Calculations on tetragonal Na2PdH4 (space group #139) (calculated at 300 K) with DFT (r2SCAN) yield a median phonon MFP for thermal transport of 12 nm, a κ-weighted median phonon speed of 2.2 km/s and a median relaxation time of heat-carrying phonons of 5.5 ps. Calculations on Mn2VSe4 (space group C2/m) (at 600 K) with DFT (r2SCAN) yield a median phonon MFP for thermal transport of 6.0 nm, a κ-weighted median phonon speed of 2.1 km/s and a median relaxation time of heat-carrying phonons of 2.7 ps. With DFT (r2SCAN), we obtain for orthorhombic Ca2Ga2O5 (space group #46) (calculated at 300 K) a median phonon MFP for thermal transport of 33 nm, a κ-weighted median phonon speed of 3.7 km/s and a median relaxation time of heat-carrying phonons of 6.8 ps. Calculations on CuV3O8 (space group P-1) (at 300 K) with DFT (r2SCAN) yield a median phonon MFP for thermal transport of 33 nm, a κ-weighted median phonon speed of 3.2 km/s and a median relaxation time of heat-carrying phonons of 9.3 ps. With DFT (r2SCAN), we obtain for L12 Fe3Ge (calculated at 300 K) a median phonon MFP for thermal transport of 10 nm, a κ-weighted median phonon speed of 2.6 km/s and a median relaxation time of heat-carrying phonons of 4.2 ps. Calculations on monoclinic Ba3Mg2As4 (space group #12) (calculated at 300 K) with r2SCAN+rVV10 yield a median phonon MFP for thermal transport of 23 nm, a κ-weighted median phonon speed of 2.0 km/s and a median relaxation time of heat-carrying phonons of 11 ps. Calculations on monoclinic MnPtSbO6 (space group #15) (calculated at 300 K) with r2SCAN+U yield a median phonon MFP for thermal transport of 44 nm, a κ-weighted median phonon speed of 2.9 km/s and a median relaxation time of heat-carrying phonons of 15 ps. With r2SCAN+rVV10, we obtain for orthorhombic Ba2ZnS3 (space group #62) (calculated at 600 K) a median phonon MFP for thermal transport of 16 nm, a κ-weighted median phonon speed of 2.2 km/s and a median relaxation time of heat-carrying phonons of 6.4 ps. With DFT (r2SCAN), we obtain for V5S6 (space group P-31c) (at 600 K) a median phonon MFP for thermal transport of 24 nm, a κ-weighted median phonon speed of 3.6 km/s and a median relaxation time of heat-carrying phonons of 6.0 ps. Calculations on tetragonal Cu3PS4 (space group #121) (calculated at 300 K) with DFT (r2SCAN) yield a median phonon MFP for thermal transport of 80 nm, a κ-weighted median phonon speed of 2.8 km/s and a median relaxation time of heat-carrying phonons of 29 ps. Calculations on hexagonal Ba3Sc2TeO9 (space group #186) (calculated at 600 K) with DFT (r2SCAN) yield a median phonon MFP for thermal transport of 3.6 nm, a κ-weighted median phonon speed of 2.8 km/s and a median relaxation time of heat-carrying phonons of 1.7 ps. Calculations on 1T-TiTe2 (space group P-3m1) (at 600 K) with r2SCAN+rVV10 yield a median phonon MFP for thermal transport of 20 nm, a κ-weighted median phonon speed of 1.9 km/s and a median relaxation time of heat-carrying phonons of 8.6 ps. Calculations on triclinic Cr2MoSiO6 (space group #1) (calculated at 600 K) with r2SCAN+U yield a median phonon MFP for thermal transport of 20 nm, a κ-weighted median phonon speed of 4.2 km/s and a median relaxation time of heat-carrying phonons of 3.9 ps. Calculations on orthorhombic Ca2BiNbO6 (space group #36) (calculated at 300 K) with DFT (r2SCAN) yield a median phonon MFP for thermal transport of 6.8 nm, a κ-weighted median phonon speed of 2.2 km/s and a median relaxation time of heat-carrying phonons of 2.8 ps. With DFT (r2SCAN), we obtain for luzonite Ga3AlAs4 (calculated at 300 K) a median phonon MFP for thermal transport of 270 nm, a κ-weighted median phonon speed of 2.5 km/s and a median relaxation time of heat-carrying phonons of 84 ps. With DFT (r2SCAN), we obtain for CrVS3 (space group P21/m) (at 300 K) a median phonon MFP for thermal transport of 62 nm, a κ-weighted median phonon speed of 3.2 km/s and a median relaxation time of heat-carrying phonons of 18 ps.